DFT results

We ran r2SCAN on Sc diffusion by exchange with a vacancy in gold (Au) (Fm-3m) (on Au's site, paired with a vacancy of Au) and found that its scandium Bader net charge in the minimum-energy state is 1.74 e, its m_Sc, lowest-energy state is 0 μ_B, its defect-induced volume change upon relaxation, lowest-energy state is -5.1 Å3 and its shortest Sc-Au distance in the lowest-energy state is 2.88 Å.